PBE predicts that MgO3Ti (space group #140) (at 4 gigapascals) has a change in volume of -2.165 %.
GFN1-xTB (tight binding) predicts that ZrTi3O8 (space group Cmmm) (-2.4% biaxial strain in the (010) plane) has a volume of 9 Å³/atom.
rVV10 predicts that CaGeMoO6 (space group #149) (using the SrGeMoO6 cell parameters) has an electron effective mass of 0.76 m_e.
PBEsol predicts that Ba2NbO6Ru (space group #123) (+3% [110] uniaxial strain, lateral dimensions fixed) has a density of states within about 0.2 eV of the Fermi level of 0.333 states/eV per atom, a spin polarisation near the Fermi level of -19.11 %, a largest spin moment on one atom of 0.761 μB, an energy relative to the unstrained cell of 10.51 meV/atom and a uniaxial stress, positive in tension of 8.631 GPa.